* bare copper(111) versus amorphous TiO₂, OH coverage 4.1 nm⁻², initial uptake of HfCl4 after the inhibitor 3-hexyne (100 Pa; a layer with a one-molecule gap in each cell wherever it stays), p_precursor = 10 Pa: transition-state theory on optB88-vdW//r2SCAN+rVV10 (no better than guessing on published processes) (remark: r2SCAN+rVV10 missed its lab check on sticking probabilities; first steps on ideal surfaces, not a film's selectivity; one patch of a glass that a learned potential made; the limits are for a further step that takes 1 s or no time; this approach missed its lab check on selectivity; uptake on TiO2 is rough) lower limit of log_10[R_uptake(Cu(111))/R_uptake(TiO₂)] at 150 °C -8.1, lower limit of log_10[R_uptake(Cu(111))/R_uptake(TiO₂)] at 250 °C -9.6, lower limit of log_10[R_uptake(Cu(111))/R_uptake(TiO₂)] at 350 °C -10.6, orders of magnitude by which uptake on Cu(111) is faster than on TiO₂ at 150 °C, upper limit 0.0, orders of magnitude by which uptake on Cu(111) is faster than on TiO₂ at 250 °C, upper limit 0.0, orders of magnitude by which uptake on Cu(111) is faster than on TiO₂ at 350 °C, upper limit 0.0